Computed values

PBEsol ΔSCF on r2SCAN+rVV10 geometries run on bare monoclinic HfO2(001), Hf atom (bonded to 4 N, and to 2 O of the surface) of intact adsorbed Hf(NMe2)4, coverage 0.95 per nm² (remark: not checked against measurements; the surface is metastable, as it has a lower form; partly dissociated, with a bond stretched by over 18%; includes a rearrangement of the slab; less sure for a transition metal in a compound) finished: ΔBE(Hf 4f7/2) vs. Hf bound to 4 N in Hf(NMe2)4(g) = 0.84 eV